{"formula": "β-trisilicon tetranitride", "case": "substitutional carbon impurity at the silicon site complexed with an interstitial hydrogen atom, charge -1, Cs symmetry, local vibrational mode: the 3rd highest of 4 found about its light atoms, a bend or wag of H across its bond to C", "xc": "r²SCAN", "remark": "the defect has a further local mode, which wasn't calculated", "isotope shift of the harmonic wavenumber (¹³C in place of ¹²C at the defect's C) [cm-1]": -1.1}
{"formula": "wurtzite GaN", "sg": "P63mc", "case": "P on N's site next to interstitial H, charge +1, Cs symmetry, local vibrational mode: the 2nd highest of 6 found about its light atoms, a bend or wag of H across its bond to N", "xc": "r²SCAN", "remark": "the structure may be metastable in r2SCAN", "isotope shift of the harmonic wavenumber (D in place of the defect's H) [cm-1]": -293.0, "harmonic H/D wavenumber ratio (D in place of the defect's H)": 1.362, "isotope shift of the harmonic wavenumber (¹⁵N in place of ¹⁴N at an N 1.02 Å from the defect's H) [cm-1]": -1.8}
{"formula": "4H-carborundum", "case": "substitutional nitrogen impurity at the carbon site complexed with an interstitial nitrogen atom, 4H polytype, charge 0, Cs symmetry, local vibrational mode: the 2nd highest of 5", "xc": "r²SCAN", "isotope shift of the harmonic wavenumber (¹⁵N in place of ¹⁴N at both of the defect's N) [cm-1]": -27.4}
{"formula": "hafnium orthosilicate (HfSiO₄)", "sg": "I4₁/amd, no. 141", "case": "substitutional fluorine impurity at the oxygen site complexed with a substitutional titanium impurity at the hafnium site, charge +1, Cs symmetry, local vibrational mode: the only one, mainly a stretch of Si-F, in a phonon gap", "xc": "r²SCAN", "remark": "its lab check passed, but had no case like this", "isotope shift of the harmonic wavenumber (³⁰Si in place of ²⁸Si at a Si 1.65 Å from the defect's F) [cm-1]": -8.6}
{"formula": "diamond cubic elemental silicon", "case": "substitutional nitrogen atom complexed with a substitutional tin atom, charge -1, Cs but nearly C3v symmetry, local vibrational mode: the 2nd highest of 2", "xc": "r²SCAN", "isotope shift of the harmonic wavenumber (¹⁵N in place of ¹⁴N at the defect's N) [cm-1]": -16.9, "isotope shift of the harmonic wavenumber (³⁰Si in place of ²⁸Si at a Si 1.84 Å from the defect's N) [cm-1]": -2.7}
{"formula": "monoclinic hafnium dioxide", "case": "substitutional beryllium impurity at the hafnium site, charge -2, C1 symmetry, local vibrational mode: the 2nd highest of 2", "xc": "r²SCAN", "remark": "its lab check passed, but had no case like this; may lie within the host's longitudinal optical band", "isotope shift of the harmonic wavenumber (¹⁸O in place of ¹⁶O at an O 1.55 Å from the defect's Be) [cm-1]": -16.3}
{"formula": "alpha-Al2O3", "sg": "R-3c", "case": "C on Al's site next to Ga on Al's site, charge +1, C1 symmetry, local vibrational mode: the 2nd highest of 3", "xc": "r²SCAN", "remark": "its lab check passed, but had no case like this", "isotope shift of the harmonic wavenumber (¹³C in place of ¹²C at the defect's C) [cm-1]": -40.9}
{"formula": "beta-Ga2O3", "sg": "C2/m", "case": "N on O's site next to a vacancy of Ga, charge +4, at a 4-fold site of Ga and a 4-fold site of O, C1 but nearly Cs symmetry, local vibrational mode: the highest of 3, mainly a stretch of O-N", "xc": "r²SCAN", "remark": "its lab check passed, but had no case like this", "isotope shift of the harmonic wavenumber (¹⁵N in place of ¹⁴N at the defect's N) [cm-1]": -33.3, "isotope shift of the harmonic wavenumber (¹⁸O in place of ¹⁶O at an O 1.24 Å from the defect's N) [cm-1]": -17.1}
{"formula": "alpha-quartz SiO2", "sg": "P3221", "case": "B on Si's site next to C on O's site, charge 0, C1 symmetry, local vibrational mode: the highest of 3, mainly a stretch of O-B", "xc": "r²SCAN", "remark": "its lab check passed, but had no case like this", "isotope shift of the harmonic wavenumber (¹⁰B in place of ¹¹B at the defect's B) [cm-1]": 36.0, "isotope shift of the harmonic wavenumber (¹³C in place of ¹²C at the defect's C) [cm-1]": -1.3, "isotope shift of the harmonic wavenumber (¹⁸O in place of ¹⁶O at an O 1.35 Å from the defect's B) [cm-1]": -22.7}
{"formula": "indium gallium zinc oxide (InGaZnO₄)", "sg": "P2/m, no. 10", "case": "substitutional silicon impurity at the gallium site complexed with a vacancy on the gallium sublattice, Ga and Zn ordered in rows, charge -2, C1 symmetry, local vibrational mode: the 2nd highest of 4", "xc": "r²SCAN", "remark": "its lab check passed, but had no case like this", "isotope shift of the harmonic wavenumber (³⁰Si in place of ²⁸Si at the defect's Si) [cm-1]": -9.8, "isotope shift of the harmonic wavenumber (¹⁸O in place of ¹⁶O at an O 1.65 Å from the defect's Si) [cm-1]": -17.5}
{"formula": "zinc blende Si₀.₅Ge₀.₅", "case": "interstitial hydrogen atom complexed with an interstitial oxygen atom, an ordered alloy, charge +1, C1 symmetry, local vibrational mode: the 4th highest of 5 found about its light atoms", "xc": "r²SCAN", "remark": "further local modes may be missing", "isotope shift of the harmonic wavenumber (D in place of the defect's H) [cm-1]": -8.9, "harmonic H/D wavenumber ratio (D in place of the defect's H)": 1.019, "isotope shift of the harmonic wavenumber (¹⁸O in place of ¹⁶O at the defect's O) [cm-1]": -9.2, "isotope shift of the harmonic wavenumber (³⁰Si in place of ²⁸Si at a Si 1.72 Å from the defect's O) [cm-1]": -5.7}
{"formula": "wurtzite ZnO", "sg": "P63mc", "case": "Cu on Zn's site next to interstitial H, charge 0, Cs symmetry, local vibrational mode: the 2nd highest of 4, a bend or wag of H across its bond to O", "xc": "r²SCAN", "isotope shift of the harmonic wavenumber (¹⁸O in place of ¹⁶O at an O 0.99 Å from the defect's H) [cm-1]": -2.3}